Crystal; Space group; Case; Method; Result
orthorhombic TiWMo₂Si₄; Pmm2, orthorhombic; -; PBEsol; θD from the mean sound velocity 436.4 K
hexagonal PdTaS₂; P6̄m2, hexagonal; -; PBEsol; heat of formation -0.8 eV per atom
rhombohedral Tl₂LaKI₆; R3, rhombohedral; -; PBEsol; θD from the mean sound velocity 66.85 K
hexagonal ordered Hf₀.₅Ti₀.₅B₂; P6/mmm, hexagonal; superlattice with 1/1 periodicity; LDA; mean atomic volume 9 Å³/atom